Simulation summary

| compound | case | theory | remark | segregation energy from the same sort of site in bulk CuAl2 (negative if bound) (most stable site) [eV] |
|---|---|---|---|---|
| substitutional Ru on Cu sites at the θ-CuAl2 (112)[1-10] symmetric tilt boundary | 1.21 solute atoms per nm² | GGA-PBEsol | not checked against measurements; may include another fault beside the boundary; a lower structure may exist | -0.84 |